Calculated properties

Crystal, Symmetry, Method, Absorption of a small sphere in water (400 to 700 nm) [μm²/μm³], Absorption of a small sphere in water (700 to 1350 nm) [μm²/μm³]
CuMn₃O₈ (copper manganese oxide), R3̄m, r²SCAN+U+rVV10, 7.9, 4.4
PdPt2In4, R-3m, r2SCAN, 20, 4.4
SrAu₅In₂ intermetallic, Immm, r2SCAN, 22, 3.9
SrPd₂In₅ intermetallic, Immm, r2SCAN, 19, 3.5